Calculated properties

r2SCAN meta-GGA gives Co2FePt6 (C2/m) a calculated VBM–CBM gap of 0.00 eV.

r2SCAN meta-GGA gives Y4PdAl12 (Im-3m) a real part of the dielectric constant at a wavelength of 633 nm of 0.61 and an imaginary part of the dielectric constant at a wavelength of 633 nm of 25.